Computed values

According to GGA-PBEsol, the band of the bend of SiH bonded to three Si (mixed with the bend of H bonded to Ge and Si; 2 modes per cell) at the reacting site after the step GeH3* → GeH* + H2(g) (at two bonded surface atoms (Si-GeH3 and Si-H)) on (110)-oriented silicon with hydrogen surface termination outside the reaction site (1.3 nm² supercell) (remark: not checked against measurements; the product may have lower forms) has an IR intensity per cell with the field normal to the surface of 1.1 km/mol.